Calculated properties

samarium cobaltite perovskite | r²SCAN+U | Bader volume averaged over Sm sites 14.0 Å^3 | Bader volume averaged over Co sites 7.1 Å^3 | Bader volume averaged over O sites 10.6 Å^3
NaSc₂PaS₆ [R3, no. 146] | DFT-r2SCAN | DOS effective mass md* of the conduction band 16 m_e | effective conduction band density of states (300 K) 1.6e+21 cm^-3 | E_CB2 − E_CB1 0.07 eV | mh* 2.6 m_e | valence-band density-of-states effective mass 5.9 m_e | effective density of states for holes at T = 300 K 3.6e+20 cm^-3
Y₂Pd₂In [Cmmm, no. 65] | DFT-r2SCAN | unscreened free-electron (Drude) plasma energy 4.35 eV | lowest bare plasma energy over all polarisations 2.88 eV | lowest plasmon excitation energy 11.97 eV | Q_LSP (−ε′/ε″) at 633 nm 0.35 | αs (opaque sample) 43 % | visible light transmittance of a 10 nm film 37 %
Ba₄Ge₃S₉Cl₂ [P6₃, no. 173] | r²SCAN+rVV10 | energy above the ground-state hull 0.0 meV per atom | cohesive energy (E_coh) 4.49 eV per atom | ρ 3.74 g/cm³
Zr₃Au₂Al [P4/mmm, no. 123] | DFT-r2SCAN | principal component of the electric field gradient at the aluminum site -2.74 ×10²¹ V/m² | quadrupole asymmetry parameter for aluminum 0.00 | magnitude of CQ(Al) 9.70 MHz | highest-frequency Al NQR line 2.91 MHz
LaFeSi [Pnma, no. 62] | DFT-r2SCAN | principal component of the electric field gradient at the lanthanum site 12.5 ×10²¹ V/m² | quadrupole asymmetry parameter for lanthanum 0.84 | magnitude of CQ(La) 62.2 MHz | highest-frequency La NQR line 12.3 MHz | principal component of the electric field gradient at the iron site 3.29 ×10²¹ V/m² | quadrupole asymmetry parameter for iron 0.46
NiBi₃ [Pnma, no. 62] | r²SCAN+rVV10 | hyperbolic window width 0.00 eV | interband ε2 averaged over 800–2500 nm 50
YFe2C2 [Fddd] | DFT-r2SCAN | Bader volume averaged over Y sites 13.6 Å^3 | Bader volume averaged over Fe sites 9.9 Å^3 | Bader volume averaged over C sites 11.0 Å^3